DFT results

| crystal | system | method | remark | result |
|---|---|---|---|---|
| α-cristobalite SiO2(101) with 4.9 single silanols per nm² | band of the O-H stretch of weakly hydrogen-bonded OH bonded to Si (the higher in wavenumber of 2 such; one mode per cell) at the reacting site after the step O-MoOCl3* + NH3 → O-MoOCl2(NH2)* + HCl (earlier: MoOCl4 binds at O-H and loses Cl as HCl), 1.6 nm² cell | r2SCAN+rVV10 | such values missed their lab check in r2SCAN+rVV10; the product may have lower forms | harmonic wavenumber 3784 cm-1; harmonic wavenumber with D in place of H 2756 cm-1 |
| amorphous HfO2 surface model (OH coverage = 6.7 nm⁻²) | band of the bend of OH bonded to two Hf (the highest in wavenumber of 6 such; one mode per cell), slab model with a cell area of 1.2 nm² | PBEsol | such values missed their lab check in r2SCAN+rVV10; one small patch, and a learned potential made the glass | harmonic wavenumber 1293 cm-1 |
| Si(110) surface with all other sites capped by H | band of the Ge-Si stretch of SiH3 bonded to Ge (one mode per cell) at the reacting site after the step SiH4(g) → SiH3* + H* (at two bonded surface atoms (bare Ge and bare Ge)), slab model with a cell area of 1.3 nm² | r2SCAN+rVV10 | the product may have lower forms | harmonic wavenumber 341 cm-1; harmonic wavenumber with D in place of H 329 cm-1 |